Computed values

With LDA, we obtain for the (110) surface of Sc8AgGa2 (C2/m) (8.9 Å film) a density of states within about 0.2 eV of the Fermi level of 1.469 states/eV per atom.
With r2SCAN, we obtain for a substitutional hafnium impurity at the zirconium site (HfZr) (15-fold site) in zirconium cobalt germanide Zr2CoGe2 (No. 12) (25% Hf-doped) a lattice constant a of 9.865 Å, a lattice constant b of 3.959 Å, a lattice constant c of 9.608 Å, a mean distance from the doped site to its 15 nearest neighbours of 3.026 Å and a change in volume per atom of -0.809 %.
Calculations on MgCd3S2Se2 (R3m) with HSE06 yield a calculated smallest direct gap of 1.824 eV.
Calculations on AsCu4Hf4P3Si2Sn2 (No. 42) with SevenNet-0 (machine-learned potential) yield a shear modulus (Hill average) of 41.60 GPa, a Young's modulus (Hill average) of 113.5 GPa, a highest zone-centre vibration of the computed cell of 306.0 cm⁻¹, an energy of mixing from Hf2Cu2SnSiAs2 and Hf2Cu2SnSiP2 in the P-4m2 structure of -2.723 meV/atom, a Poisson's ratio (Hill average) of 0.364 and a longitudinal speed of sound in a polycrystal of 4.647 km/s.
With HSE06, we obtain for the (010) facet of rubidium silver chloride Rb2AgCl7 (No. 12) (10.3 Å thick film) a surface energy of 0.1 J/m².
Calculations on the (11-20) facet of Fe-Pd compound FePd3 (No. 166) (8.2 Å thick film) with r2SCAN yield a work function of 4.5 eV.
Calculations on a substitutional tantalum impurity at the iron site (TaFe) in iron disilicide (FeSi2) (No. 123) (1/8 substitution) with r2SCAN yield a substitution energy of 2.2 eV.
With optB86b-vdW, we obtain for a substitutional mercury impurity at the aluminum site (HgAl) (site 2 of 2) in gallium aluminum nitride Ga2AlN3 (No. 6) (1/8 substitution) (remark: doubtful: it includes the strain energy of another functional's geometry) a substitution energy of 7.0 eV.